Simulation summary

HSEsol predicts that Co4NiNb (space group F-43m) has a theoretical band gap of 0.0 eV.
r2SCAN+rVV10 gives L12 Pd3V (+1.6% biaxial strain in the (111) plane) (remark: not the ground state) a theoretical band gap of 0.0 eV.